Pbcn ZrO2 (111) slab in vacuum (5 cation layers), indexed in a 5.0 × 5.6 × 5.2 Å basis, double-sided HF adsorption, 1 per side per 48 Å² cell; r2SCAN+rVV10 (remark: not checked against measurements; the Pbcn crystal isn't quite a minimum; it may have no barrier to the lower form; only metastable); effective coordination number (ECoN) of cation layer 1, counted from the surface (average of the two surfaces) 5.1; effective coordination number (ECoN) of cation layer 2, counted from the surface (average of the two surfaces) 5.8; effective coordination number (ECoN) of cation layer 3, counted from the surface (average of the two surfaces) 5.8
Σ3 (112) symmetric tilt grain boundary about the [1-10] axis in CsCl-type RuAl, with Mo substituting for Ru, solute coverage of 4.59 nm⁻²; r2SCAN + Landauer transport (remark: this method missed its lab check on pure metals' clean boundaries; the solute changed the boundary's structure; may not be converged); added area-specific resistance vs. the undoped boundary 0.758 fΩ m²; RA 1.41 fΩ m²; mean electron reflection probability 65.9 %; Landauer conductance per unit area 0.4663 ×10¹⁵ S/m²
CH3NCH2 adsorbed on the NiSi (010) facet terminated by nickel and silicon (b axis shortest, c axis longest); rev-vdW-DF2 (remark: this method missed its lab check); adsorption energy E_ads (negative = bound) -2.44 eV; formation energy relative to CH4(g), NH3(g) and H2(g) 0.67 eV
ZnO in the P63mc structure containing 8.8×10²⁰ niobium impurities per cubic centimeter on 2.08% of the zinc lattice positions, periodic array of neutral dopants, at the undoped r2SCAN lattice, site symmetry m, no spin-orbit coupling; DFT-r2SCAN (remark: not checked against measurements; another form is close in energy, and other methods may prefer it); total spin moment per impurity 1.06 Bohr magnetons; spin magnetic moment at the Nb site 0.80 Bohr magnetons; magnetic moment on the nearest neighbors of Nb 0.05 Bohr magnetons
zircon-type ZrSiO4, H_O defect; G0W0 from r2SCAN + r2SCAN relaxation energies (remark: the carriers may be the host's own; the host's gap may be too narrow; the carriers probably lie mostly on the host's atoms; not converged with the cell's size; not checked against measurements); transition level ε(+/−) measured from the VBM 5.80 eV
Cl-terminated Si(100)-(2×1) (one Cl per dimer atom), one impact of a neutral 15 eV Ar atom, incident along the normal, aimed at a point 0.1 Å from the highest Si atom, on a line that passes 0.75 Å from Cl 1.9 Å above the top and 0.10 Å from Si at the top, slab at 0 K, depths below the host's highest atom, negative above it; r2SCAN molecular dynamics (remark: one trajectory, not a mean); projectile's kinetic energy 1.3 fs into the simulation 15.01 eV; projectile's kinetic energy 8.9 fs into the simulation 14.94 eV; projectile's kinetic energy 16.6 fs into the simulation 14.00 eV; projectile's kinetic energy 25.1 fs into the simulation 8.85 eV; projectile's kinetic energy 29.3 fs into the simulation 5.33 eV; projectile's kinetic energy 38.8 fs into the simulation 2.80 eV
a free-standing (100) film of 6 cation layers cut from polar orthorhombic (Pca21) Hf0.5Zr0.5O2, polar axis c, Hf and Zr in alternate planes, 1×2 cell, bare, doped with 1 Ge for Hf per 51 Å² cell, dopants in the outermost cation layer at the face with the lower vacuum level before doping; r2SCAN on r2SCAN+rVV10 geometries (remark: not checked against measurements; the doped film is only metastable); dopant solution energy (source: rutile GeO2, sink: monoclinic HfO2) -0.608 eV per Ge; doping-induced change in the vacuum-level step (face with the higher undoped vacuum level minus face with the lower) 0.07 eV
bare W(110) surface, MoCl5 adsorbed on a full inhibitor layer of 1-hexene (bound by BuCHCH2 → C6H11* + ½ H2; 3.4 per nm²), less one molecule per cell,, surface cell area 1.48 nm²; transition-state theory on rev-vdW-DF2//r2SCAN+rVV10 (remark: not checked against measurements; with estimated vibrations); Arrhenius activation energy E_a,des for desorption of the intact molecule, T = 400 °C 2.31 eV; lg(k_des/s⁻¹), molecular desorption, T = 250 °C -3.6; lg(k_des/s⁻¹), molecular desorption, T = 400 °C 1.4; lg(k_des/s⁻¹), molecular desorption, T = 550 °C 4.5
MgO (Fm-3m), B on Mg's site, charge +1, B relaxed off the site, no free-carrier scattering, 1e20 defects/cm³; HSE06 (partly with r2SCAN force constants) + T-matrix and Boltzmann transport (remark: the same calculation in r2SCAN missed its lab check on dopants that give free carriers; the defect's scattering is probably a little low); thermal conductivity (lattice part, 200 K) 61.7 W/mK; thermal conductivity (lattice part, 400 K) 31.4 W/mK; thermal conductivity (lattice part, 600 K) 21.0 W/mK
gaseous MoCp2(OMe)⁺, cation of: bis(cyclopentadienyl)(methoxo)molybdenum; ωB97M-V//ωB97X-D3(BJ); spin degeneracy of the electronic ground state 1
breaking of the Si-O bond in a cluster model of SiO2, Si(OSiH3)(OH)2-OSiH3, on reaction with HF in the aqueous phase, with 4 extra explicit water molecules and 1 M etchant, via an associative route; LC-ωPBE-D3(BJ)/SMD//B3LYP-D4 (remark: this method missed its lab check); G_rel of the reactant complex (RC) at 25 °C, with the infinitely separated reactants set to zero 21.7 kJ mol⁻¹; ΔG‡(TS1) vs. separated reactants (Si–F formation, 25 °C) 64.1 kJ mol⁻¹; ΔG for forming the first intermediate, an adduct, from the separate reactants at 25 °C 44.5 kJ mol⁻¹; Gibbs free energy change from the separated reactants to the second intermediate, an adduct, at 25 °C 51.2 kJ mol⁻¹; Int3 adduct free energy vs. free reactants (25 °C) 47.0 kJ mol⁻¹; relative free energy of the product complex (PC) at 25 °C, with the sum of the isolated reactants set to zero 21.0 kJ mol⁻¹
gaseous Ru(C2H4)(CO)2, name: dicarbonyl(ethylene)ruthenium; binary-encounter-Bethe (BEB) theory on Hartree-Fock orbitals with an ωB97M-V threshold (remark: not checked against measurements; Hartree-Fock's electronic state may differ from DFT's); peak total electron-impact ionisation cross-section 15.9 Å²; electron energy at the ionization cross section maximum 82 eV
reaction Ru(C6H6)(chd)(g) + SiCl4(g) + H2(g) → RuSi(s) + 2 C6H6(g) + 4 HCl(g), chd: 1,3-cyclohexadiene; ωB97M-V with measured sublimation enthalpies and rev-vdW-DF2's formation energy of the solid (remark: this method missed its lab check); Δ_rH(298 K) 0.42 eV
single N-for-O substitution in an amorphous oxide with cation composition In:Ga:Zn = 10:1:1, on a fourfold-coordinated O site with In neighbors at 2.15, 2.15, 2.21 and 2.21 Å in the defect-free host; DFT-r2SCAN (remark: a learned potential made the glass; not checked against measurements, and a related check on crystals missed; a single hole may be bound too weakly; one site in one model); correlation energy U 0.30 eV
gaseous SeO3⁺, doublet, cation of: selenium trioxide; ωB97X-D3(BJ); min. Se-O distance (centre to ligand) 1.563 Å; largest Se–O separation between centre and ligand 1.715 Å; smallest O–Se–O bond angle 112 °; maximum O-Se-O angle 137 °
OH-terminated α-quartz SiO2(0001) with 9.7 geminal OH groups per nm², ordered monolayer of the silanetriol C10H7F17O3Si (O-H* + R-Si(OH)3 → O-Si(OH)2R* + H2O, R = 1H,1H,2H,2H-perfluorodecyl), packing density 2.44 molecules/nm², 1 per supercell; rev-vdW-DF2 (remark: not checked against measurements; the silanes aren't cross-linked); per-molecule reaction energy ΔE_r (from the uncoated surface and gaseous reactant, ΔE_r < 0 favorable) -0.99 eV; grafting energy per unit area from the vapour onto the ungrafted surface (negative = favourable) -2.4 eV/nm²